DFT results

Compound	Symmetry	Case	Functional	Remark	Result
trigonal C1 F2 Sc2	No. 164	C_i center	HSE06	-	charge-state transition level (4+/3+) referenced to the VBM 0.57 eV; charge-state transition level (4+/3+) under the CBM 1.29 eV; charge-state transition level (3+/2+) referenced to the VBM 0.77 eV; charge-state transition level (3+/2+) under the CBM 1.08 eV; charge-state transition level (2+/1+) referenced to the VBM 0.95 eV; charge-state transition level (2+/1+) under the CBM 0.91 eV
ZrPtGe	Pnma	dilute Mo solute	r2SCAN	it replaces Pt; with a chemical potential of -1.44 eV for the replaced atom	enthalpy of dissolution of the solute from its elemental form 0.63 eV